{"formula": "gallium mononitride", "case": "Cd–F complex (CdGa–FN), charge +1, atom: Cd with 3 N at 2.13 to 2.14 Å and 1 F at 2.39 Å, part of the defect", "xc": "r2SCAN ΔSCF", "remark": "such values missed their lab check, which had only other elements", "core-level Cd 3d binding-energy shift (relative to Cd on Ga's site at charge -1) [eV]": 1.47, "initial-state part of the Cd 3d shift (relative to Cd on Ga's site at charge -1) [eV]": 1.39, "final-state (screening) part of the Cd 3d shift (relative to Cd on Ga's site at charge -1) [eV]": 0.08}